{"compound": "FeCoNi3", "space_group": "Cmcm", "method": "DFT-PBEsol", "density of states within about 0.2 eV of the Fermi level [states/eV per atom]": 0.938, "spin polarisation near the Fermi level [%]": -65.66, "largest spin moment on one atom [μB]": 2.713}
{"compound": "Mg3RhCu2", "space_group": "P-3m1", "system": "point defect Mg_{Cu}^0, 36-atom cell, from the pure elements", "method": "DFT-PBEsol", "formation energy [eV]": 0.30}
{"compound": "β-W-type Nb3In", "system": "point defect Zr_{Nb}, 1 in 24", "method": "DFT-HSE06", "density of states within about 0.4 eV of the Fermi level [states/eV per atom]": 0.938}
{"compound": "Pt6Cu5Sb(001) slab", "space_group": "Immm", "system": "5.9 Å film", "method": "DFT-r2SCAN", "calculated band gap [eV]": 0.00}
{"compound": "Al6P2As3Sb", "space_group": "Pmm2", "method": "DFT-r2SCAN", "lattice constant a [Å]": 4.028, "lattice constant b [Å]": 4.028, "lattice constant c [Å]": 17.06}
{"compound": "SrLa7", "space_group": "Immm", "method": "PET-OMAD-S (machine-learned potential)", "remark": "doubtful: it relaxed to a cell whose proportions differ from the given one's by over 8%", "volume [Å³ per atom]": 35.7}
{"compound": "Tl2TcCl6", "space_group": "Fm-3m", "method": "DFT-PBEsol", "density of states within about 0.4 eV of the Fermi level [states/eV per atom]": 0.796}
{"compound": "TiMo2", "space_group": "P-3m1", "method": "PET-MAD-S 1.6 (machine-learned potential)", "lowest optical phonon at the zone centre (negative if imaginary) [cm⁻¹]": 194.9}
{"compound": "ScNb2Rh9", "space_group": "P4/mmm", "system": "point defect Nb_{Rh}^0 (site 4 of 4), 48-atom cell, from the pure elements", "method": "r²SCAN+SOC", "remark": "doubtful: it includes the strain energy of another functional's geometry", "formation energy [eV]": 0.47}
{"compound": "Sc2AuGa3(11-20) slab", "space_group": "P3m1", "system": "10.8 Å film", "method": "DFT (LDA)", "density of states within about 0.2 eV of the Fermi level [states/eV per atom]": 0.611}
{"compound": "La3Ru2Cu4(010) slab", "space_group": "C2/m", "system": "6.3 Å film", "method": "DFT-HSE06", "work function [eV]": 3.30}
{"compound": "V3Ru4Zn(11-20) slab", "space_group": "R-3m", "system": "8.4 Å film", "method": "DFT-PBEsol", "calculated band gap [eV]": 0.00}
{"compound": "MoCo5", "space_group": "P-62m", "method": "MACE-MPA-0 (machine-learned potential)", "bulk modulus [GPa]": 212}
{"compound": "Ti4SnSiN2", "space_group": "P-6m2", "system": "P substituting for N, 1 in 8", "method": "DFT (LDA)", "density of states within about 0.4 eV of the Fermi level [states/eV per atom]": 0.614}
{"compound": "Ti2MnFe", "space_group": "Fm-3m", "system": "point defect Mn_{Ti}^0, 32-atom cell, from the pure elements", "method": "r²SCAN+rVV10", "remark": "doubtful", "formation energy [eV]": 1.29}
{"compound": "ordered Ir3In0.5Al0.5", "space_group": "P4/mmm", "method": "DFT-r2SCAN", "density of states within about 0.4 eV of the Fermi level [states/eV per atom]": 0.902}
{"compound": "MgNi5Te6", "space_group": "P-31m", "method": "DFT-HSE06", "calculated band gap [eV]": 0.00}
{"compound": "Ba2Cd2Sb3", "space_group": "C2/m", "system": "point defect Zn_{Cd} (site 1 of 2), 1 in 8", "method": "DFT-PBEsol", "remark": "doubtful: it relaxed to a cell whose proportions differ from the given one's by over 8%", "substitution energy [eV]": 0.23}
{"compound": "Ba3Bi4O12", "space_group": "Im-3", "method": "DFT (LDA)", "density of states within about 0.4 eV of the Fermi level [states/eV per atom]": 0.086}
{"compound": "Li2PdBr6", "space_group": "P-31m", "method": "vdW-DF2", "remark": "doubtful", "mean electron effective mass [electron masses]": 2.09}
{"compound": "ordered Sn0.4Si0.2Ge0.4", "space_group": "C2/m", "method": "DFT-r2SCAN", "lattice constant a [Å]": 6.696, "lattice constant b [Å]": 3.840, "lattice constant c [Å]": 8.874, "density [g/cm³]": 6.182, "mean distance to the nearest neighbour [Å]": 2.721, "β of the conventional cell [°]": 104.8}
{"compound": "ordered BaMg1.5Zn0.5", "space_group": "R-3m", "system": "point defect H_{i}^0, 24-atom cell, from the pure elements", "method": "DFT-r2SCAN", "formation energy [eV]": -0.47}
{"compound": "Mg3PdAu5Zn3", "space_group": "Imm2", "method": "DFT-PBEsol", "remark": "doubtful: the cell and its end members may not have kept one structure", "energy of mixing from MgPd2Zn and MgAu2Zn in the I4/mmm structure [meV/atom]": 1.831}
{"compound": "HgSbP", "space_group": "P3m1", "system": "point defect Si_{P}, 1 in 24", "method": "DFT-PBEsol", "density of states within about 0.4 eV of the Fermi level [states/eV per atom]": 0.338}